Heusler MnCo₂Si, neutral v_Co defect
functional: r2SCAN with the RPA's correction
cobalt vacancy energy E_vac with the random-phase approximation (RPA) correction: 1.03 eV